Simulation summary

| crystal | case | functional | remark | result |
|---|---|---|---|---|
| Y in place of Hf in a stack of (010) monoclinic HfO2 between (110) Mo electrodes | N = 9.4×10¹³ cm⁻², 2.6 Å from the electrode's outermost plane at interface 1, site with 1 Mo and 5 O bonds | LAK | one site in one model | number of Bader electrons that the electrode gains from the defect -0.24; Bader charge of the Y atom 2.10 e |
| substitutional Y at the Hf site in an amorphous HfO2 stack between TiN(001) electrodes | N = 8.6×10¹³ cm⁻², 2.4 Å from the electrode's outermost plane at interface 1, site with 1 N and 5 O bonds | DFT (r2SCAN) | one site in one model | number of Bader electrons that the electrode gains from the defect -0.33; length of the Y atom's shortest bond, to O 2.140 Å; Bader charge of the Y atom 2.19 e |
| O_i in a supercell of m-HfO2(001) between Ti3AlC(001) electrode slabs | inside the monoclinic HfO2 film, 4.7 Å off the outer plane of electrode atoms at interface no. 1, 7.5×10¹³ defects per square centimeter | LAK | one site in one model; the defect moves or rebonds away from this site | number of Bader electrons that the electrode gains from the defect -0.89; Bader charge of the O atom -1.40 e |
| interstitial chlorine in a stack of amorphous HfO2 sandwiched between Ru(0001) electrodes | distance to the outermost electrode plane 1.8 Å, interface 1, sheet density 10.5×10¹³ cm⁻² | hybrid DFT (HSE06) | one site in one model; run without spin | number of Bader electrons that the electrode gains from the defect -0.40; Bader charge of the Cl atom -0.46 e |